DFT results

a free-standing (011) film of 8 cation layers cut from polar orthorhombic (Pca21) Hf0.5Zr0.5O2, polar axis c, Hf and Zr in alternate planes, with 4 H2O taken up on each face and 1 × (H⁺ taken off on the positive face and H⁺ added on the negative face) per 37 Å² cell
functional: one-shot HSE06 on r2SCAN+rVV10 orbitals and geometries
remark: not checked against measurements; some molecules are loosely bound and turn easily; sensitive to the arrangement of H; the k-mesh can miss a band edge
electron affinity (positive polarization face): 1.44 eV
electron affinity (negative polarization face): 1.25 eV

third first-order saddle point for F⁻-induced rupture of the Si-Ge bond in a SiF₃-Ge(GeH₃)₃ cluster representing SiGe, in aqueous solution, 3 further explicit waters, etchant at 1 mol/L, associative path; at this point: Si-Ge breaks
functional: B3LYP-D4/C-PCM
Si–Ge(leaving group) distance: 3.699 Å
absolute value of the imaginary frequency: 36 cm-1